- Co3 Ir1 Mg4 Sn4 in I-42m: r²SCAN (remark: doubtful: the cell isn't fully relaxed) net magnetic moment μ 0.15 μ_B/atom